r2SCAN meta-GGA run on InGaZnO4 with an amorphous structure, O atom (bonded to 2 In and 2 Ga; 3.98 Å from the defect) at interstitial H (charge -1; as a hydroxyl; nearest metals Ga at 2.4 Å, Zn at 2.6 Å, In at 2.8 Å, Ga at 3.1 Å and Zn at 3.3 Å) (remark: not checked against measurements; a learned potential made the glass; metals trap two of the electrons, and in HSE06 such forms are almost never as stable as charge +1; includes a lasting rearrangement of the glass; without the cell's charged background, about 0.2 eV higher per unit of positive charge; with the core hole its sign may differ) finished: initial-state O 1s core-level shift (CLS) from the mean O binding energy in the defect-free film = 0.24 eV, O 1s BE shift (initial state only, same atom, defective minus pristine) = -0.36 eV